Computed values

r²SCAN gives colquiriite-type LiCaCoF6 a computed energy band gap of 2.58 eV. HSE06 predicts that LiSn3SbTe5 (space group R3m, #160) has a computed minimum direct band gap of 0.25 eV. PBE predicts that caesium tetraiodomercurate (Cs2HgI4) (space group P2_1/m, #11) has an enthalpy of formation of -1.06 eV atom⁻¹. r2SCAN+U gives MoOF2 (space group Imma, #74) a total magnetic moment per atom of 0.50 Bohr magnetons per atom. r²SCAN gives Sr14(O2)15 (space group P-1, #2) a V/N of 14.7 Å^3/atom. r2SCAN+rVV10 predicts that V2O2F (space group I4/mmm) has a crystallographic density Dx of 4.86 g cm⁻³, an atomization energy per atom of 6.01 eV atom⁻¹ and a Fermi-level density of states of 0.339 per eV per atom. r²SCAN predicts that HfZrCu2P2 (space group P-3m1) has an enthalpy of formation of -0.86 eV atom⁻¹. PBE predicts that Si5C2N4 (space group P31m, #157) has a V/N of 10.9 Å^3/atom. HSE06 gives Li3Ac3P4 (space group R-3m) a computed minimum direct band gap of 0.99 eV. r2SCAN+rVV10 gives CsRhO2 (space group C2/m, #12) a V/N of 22.7 Å^3/atom. r2SCAN+rVV10 gives HfZr2Se4S2 (space group P3m1, #156) a crystallographic density Dx of 5.57 g cm⁻³, an energy relative to competing phases of 10 meV per atom and an atomization energy per atom of 5.60 eV atom⁻¹. r²SCAN gives SrEuZr2O6 (space group Cmmm, #65) (remark: the crystal is unstable) an energy cost of O2 loss of 11.36 eV per molecule. r²SCAN predicts that Fe5Co3P4 (space group Pm, #6) has a crystallographic density Dx of 7.38 g cm⁻³, an energy relative to competing phases of 3 meV per atom, an atomization energy per atom of 4.66 eV atom⁻¹ and a Fermi-level density of states of 0.29 per eV per atom. BEEF-vdW gives Ga(BH4)Cl2 (space group P21/m) (compare: elements) a DFT formation energy E_form (BEEF-vdW) of -0.391 eV atom⁻¹ and a BEEF-vdW ensemble standard deviation of the formation energy of 0.100 eV atom⁻¹. r²SCAN gives Cs3Li2In3Br12 (space group P-4m2, #115) a crystallographic density Dx of 4.43 g cm⁻³, an energy relative to competing phases of 30 meV per atom and an atomization energy per atom of 2.89 eV atom⁻¹. r2SCAN+rVV10 gives PdPt2I6 (space group Pnnm) a V/N of 34.2 Å^3/atom. r2SCAN+U gives Al2CrF9 (space group P-3m1, #164) a highest magnetic moment on any atom of 2.40 Bohr magnetons, a spontaneous magnetization of 0.00 T and a min(E_non-FM) − EFM of -1 meV per magnetic atom. HSE06 gives BaCdOS (space group P6_3mc, #186) a computed energy band gap of 3.04 eV. r²SCAN predicts that lithium metaaluminate (LiAlO2) (space group Pmmn, #59) has a shear modulus of 123 GPa and an E of 294 GPa. optB88-vdW predicts that MoSCl (space group F-43m) has a total magnetic moment per atom of 0.00 Bohr magnetons per atom. r²SCAN gives 211 MAX phase Ta2AlC a V/N of 14.3 Å^3/atom. PBEsol predicts that CdPoO3 (space group R3c, #161) has a computed energy band gap of 2.35 eV. r2SCAN+rVV10 predicts that tin dibromide (SnBr2) (space group P4_322, #95) has a crystallographic density Dx of 4.36 g cm⁻³, an energy relative to competing phases of 62 meV per atom and an atomization energy per atom of 2.91 eV atom⁻¹. Measurements on SnBr2 (Pnma) find a density of 4.923 g/cm³ and a cohesive energy of 2.71 eV per atom (heats of formation). r²SCAN gives tetraindium triselenide (In4Se3) (space group R-3m, #166) a computed energy band gap of 0.00 eV. In the lab, In4Se3 (Pnnm) shows a band gap of 0.65 eV.